Calculated properties

Compound	Symmetry	Functional	Density of states within about 0.2 eV of the Fermi level [states/eV per atom]
W₂MoGe₂Si₄	Cm, #8	AM05	0.131